DFT results

1. the reaction CH3CH2OH* → CH3CHOH* + H* on Rh(111) precovered with 1.9 acac per nm², 1.57 nm² cell, acac: acetylacetonate: rev-vdW-DF2 C-H distance in the transition state (breaking bond) 1.51 Å, magnitude of the transition state's imaginary frequency (rigid slab) 903 cm-1, net Bader charge on the adsorbate in the transition state 0.05 e, zero-point correction to the forward barrier -0.18 eV
2. reaction Ir(cod)(Cp)* + O* → Ir(cyclo[CCH2CH2CHCHCH2CH2CH])(Cp)* + OH* on Ir(111) precovered with 7.4 O per nm², 1.61 nm² cell, cod: 1,5-cyclooctadiene: rev-vdW-DF2 (remark: the barrier may be too high, as the path starts above the reactants' lowest state) C-H distance in the transition state (breaking bond) 1.38 Å, H-O distance in the transition state (forming bond) 1.18 Å, magnitude of the transition state's imaginary frequency (rigid slab) 879 cm-1, net Bader charge on the adsorbate in the transition state 0.09 e, zero-point correction to the forward barrier -0.16 eV
3. reaction Ru(C6H6)(chd)* → Ru(cyclo[CH2CHCHCHCHCH])(C6H6)* + H* on Ru(0001) precovered with 7.5 CO per nm², 1.59 nm² cell, chd: 1,3-cyclohexadiene: rev-vdW-DF2 C-H distance in the transition state (breaking bond) 1.44 Å, magnitude of the transition state's imaginary frequency (rigid slab) 678 cm-1, net Bader charge on the adsorbate in the transition state 0.72 e, zero-point correction to the forward barrier -0.12 eV